Computed values

- CoAg (R-3m, rhombohedral), (11-20)-oriented surface, film thickness 6.8 Å: PBE DOS within ~0.2 eV of E_F 1.077 states/eV per atom, spin polarisation near the Fermi level -68.81 %, max. atomic spin moment m_s 1.874 μB
- monoclinic AlGaO3 (C2/m): PBEsol mean atomic volume 10.1 A^3/atom
- perovskite Ti3AlC, neutral carbon vacancy (V_{C}), 35-atom supercell: PBEsol DOS within ~0.4 eV of E_F 0.755 states/eV per atom
- Na4H3F (P4/mmm, tetragonal), (110)-oriented surface, film thickness 7.2 Å: HSE06@PBE E_vac − E_CBM 0.72 eV